First-principles data

At the HSE06 level, Na3 O8 Sc1 V2 [P-3, trigonal] shows a theoretical electronic band gap of 5.0 eV.
According to r2SCAN, the (010) surface of marcasite-type OsP2 [Pnnm] has a γ_surf of 2.0 J/m^2.
According to r2SCAN, B8 H1 Ir2 Lu2 [Pm, monoclinic] (spin-restricted) has a ΔE_f of -0.5 eV per atom.
According to r2SCAN+rVV10, Ag2Cd3 [P-3m1] has a volume of 19 Å³ per atom.
At the PBEsol level, Er1 Ni1 Pb1 [F-43m, cubic] shows a ΔE_f of -0.4 eV per atom.
According to r2SCAN, a (01-12)-oriented surface of B6 K1 Ni12 [R-3m, rhombohedral] (spin-restricted) has a vacuum work function of 4.4 eV.
At the effective-mass theory with HSE06 parameters and dopant level, in ionisation statistics level, Be-doped InP (2×10¹⁴ cm⁻³) under +0.6% strain shows a freeze-out temperature of 53.9 K.
According to r2SCAN, CaAs2O6 [P-31m] (remark: without LO-TO splitting) has a highest optical phonon frequency at Γ of 758 1/cm.
At the a fit to the RPA's screening (on r2SCAN's bands) level, wurtzite ZnS [P6_3mc, hexagonal] shows an inverse screening length of 1.29 Å⁻¹.
According to r2SCAN+rVV10, RbCu2I3 [Cmcm] has a volume of 33 Å³ per atom.
According to VASP (HSE06), Si-face 3C-SiC(111) with 1/3 ML each of CH3, H and P under +1% strain has an ionization potential of 6.04 eV.
At the r2SCAN level, Cu1 Pb1 Tm1 [F-43m, cubic] shows a density ρ of 10.89 g/cc, an energy above the lowest-energy combination of other phases of -101 meV per atom and a total DOS at the Fermi energy of 0.13 per eV per atom.
According to r2SCAN, with faces that a learned potential relaxed and DFT didn't, S2 Ta3 [P2_1, monoclinic] has an E_form of a 5 nm particle from MLFF-relaxed slabs not re-relaxed in DFT of -0.701 eV per atom.
According to r2SCAN+rVV10, Pb2MgTeO6 [Fm-3m] has a conduction-band density of states effective mass of 0.50 m₀, a lightest principal electron mass of 0.50 m₀, a heaviest principal electron mass of 0.50 m₀, a vertical energy gap from the conduction band edge to the next band up of 3.89 eV, a DOS effective mass m_d* for holes of 2.26 m₀ and a minimum eigenvalue of the hole effective-mass tensor of 0.85 m₀.
According to r2SCAN+rVV10, a (11-20)-oriented surface of Ba1 Ga1 Si1 [P-6m2, hexagonal] has a vacuum work function of 3.3 eV.
According to RPBE against the same structure, Ba1 Ni1 Si1 [Pnma, orthorhombic] (compare: structure) has an E − E_ref (RPBE, ref: lower-energy structure in the trial report) of 8 meV per atom.
At the HSE06 with charge correction, with the valence edge from PBE+U shifted to HSE06 level, the barium–oxygen complex in 8 nm thick Al1Ga18In17N36 shows a defect level above the VBM of 0.6762 eV.
According to r2SCAN+D4, Bi2 I1 O4 Y1 [P4/mmm, tetragonal] has a theoretical electronic band gap of 1.8 eV.
According to vdW-DF3-opt2, CsCl-type CsBr [Pm-3m] has a volume of 38 Å³ per atom.
According to r2SCAN, Ca1 Si1 Zn1 [P6_3/mmc, hexagonal] has a density ρ of 3.51 g/cc, an atomisation energy per atom of 3.27 eV per atom and a total DOS at the Fermi energy of 0.139 per eV per atom.
According to r2SCAN, Ge1 Hf1 Se1 [P4/nmm, tetragonal] (face: (0 0 1)) has a ⟨γ⟩_Wulff of 0.56 J/m^2, an area fraction of the dominant facet family in the Wulff shape of 64 %, a degree of flatness of the equilibrium particle shape of 3.84, an elongation of the equilibrium crystal habit of 1, a sphericity of the Wulff shape of 0.69 and an E_f of a 5 nm nanoparticle of -0.931 eV per atom.
According to r2SCAN, Ba1 Ge1 Pd2 [Pmmn, orthorhombic] has a magnetization M of 0.0 μ_B/atom.
According to r2SCAN, NASICON LiTi2(PO4)3 has an electronic contribution to the dielectric constant from r2SCAN of 3.58.
According to an independent-particle absorption spectrum (r2SCAN, shifted to HSE06's gap), CsAlSiO4 [P31c] (gap: HSE06, wavelength: 589, thickness: 500) has a theoretical absorption onset offset E_onset − E_g of 1.53 eV, a polarization anisotropy of the absorption onset of 0.05 eV, an α at λ = 589 nm of 0.00 per μm, a theoretical maximum solar cell efficiency for a film 500 nm thick of 0.0 %, a n(589 nm) of 1.59 and a refractive-index anisotropy at 589 nm of 0.010. In the lab, CsAlSiO4 (phase not stated) shows a refractive index of 1.574 (at 589 nm, optically isotropic).
According to r2SCAN+rVV10, the (101) surface of LaNiSi [I41md] (no spin) has a γ_surf of 1.5 J/m^2.
At the r2SCAN+rVV10 level, Cu1 K1 Te3 Zr1 [Cmcm, orthorhombic] shows an energy cost of the most favourable interchange of two atoms of different species of 1.70 eV.
At the DFT code (PBE, 216 sites) and PyCCE level, the negatively charged NV center in diamond at a strain of (0%, 0%, +1%) and a ¹³C abundance of 6.48% shows an A_iso(¹³C, C1) of 119 MHz, a nuclear spin memories per defect of 2.29 and a free-induction decay time T_2* of 0.294 µs.
According to our DFT code (PBE), the Cu Σ5(210) GB with both B and Mo has an interfacial work of separation of 3.04 J/m^2, an average segregation energy of -1.55 eV per solute and a GB excess volume of 0.910 angstrom.
At the r2SCAN+rVV10 level, Ba1 Ni1 Pb3 [I4mm, tetragonal] shows a volume of 28 Å³ per atom.
According to r2SCAN energies of spin-polarised determinants, the NV⁻ centre (side: Sn, back: Sn) in (+2, +2, 0)%-strained 3C-SiC has an energy of the spin-zero state above the triplet of 0.11 eV.
At the r2SCAN+rVV10, with faces that a learned potential relaxed and DFT didn't level, Eu1 Pb1 Te2 [P4/mmm, tetragonal] (face: (0 0 1)) shows an E_form of a 5 nm particle from MLFF-relaxed slabs not re-relaxed in DFT of -1.105 eV per atom.
At the r2SCAN level, Ca2AlTaO6 [P21/c] shows a theoretical smallest direct band-gap energy E_g,dir of 4.85 eV.